DFT results

compound & space group & case & method & remark & result \\
\hline
SrCaTi2O6(210) & Pmc2_1 & - & r²SCAN & - & surface energy 1.23 J/m2 \\
Be16InGe15As32 & P-4 & - & r2SCANh & - & density 4.92 g/cm³; energy above competing phases 11 meV/atom \\
Pm4HgSe3 & I4/mmm & face: (0 0 1) & PBEsol & 100% if the elements aren't told apart & share of the equilibrium shape on its main form of face 67 % \\
strontium orthoplumbate (Sr2PbO4) & Pbam & - & an optimally tuned hybrid (PBE-based, with a spin-orbit correction) & - & calculated excess of the least direct gap over the band gap, by the optimally tuned hybrid 0.19 eV \\
cubic Sc2O3 & Ia-3 & - & r²SCAN & - & magnetic moment 0.00 μB/atom \\
BaSi4O9 & P321 & interstitial Sr & r2SCAN, against HSE06's band edges & - & defect's deepest level, from the nearer band edge 1.28 eV \\
Ti3ZnN & Cmcm & (130) surface & r²SCAN & on (130), O nearest to Ti, H to Zn & barrier to splitting adsorbed H2O in r2SCAN 0.30 eV; transition-state energy for splitting H2O in r2SCAN -0.673 eV \\
SrLaZnRuO6 & Pc & neutral O vacancy, O-rich & r²SCAN & - & formation energy 3.85 eV \\
Lu2Ni2GaGe3 & Amm2 & - & r²SCAN & - & formation energy -0.66 eV/atom \\
Ga24TiSi7C8N24 & Cm & - & r2SCANh & - & calculated band gap 3.85 eV \\
Mg3Pd3Zn2 & R3m & - & r2SCAN+rVV10 & - & magnetic moment 0.00 μB/atom \\
lanthanum tungsten nitride (LaWN3) & C2/c & - & G0W0 from r2SCAN (with r2SCAN's spin-orbit coupling added) & - & calculated least direct gap by G0W0 with spin-orbit coupling 3.62 eV; calculated excess of the least direct gap over the band gap by G0W0 with spin-orbit coupling 0.05 eV \\